* neutral Zn atom interacting with a neutral Ru atom in vacuum, lowest electronic state found, classical scattering by the repulsive part of the potential, Ru striking Zn at rest, by laboratory energy: scalar-relativistic r2SCAN (remark: not checked against measurements) stopping cross section due to elastic nuclear collisions at 255 eV 498 eV Å², stopping cross section due to elastic nuclear collisions at 764 eV 938 eV Å², stopping cross section due to elastic nuclear collisions at 2546 eV 1730 eV Å², stopping cross section due to elastic nuclear collisions at 7638 eV 2830 eV Å²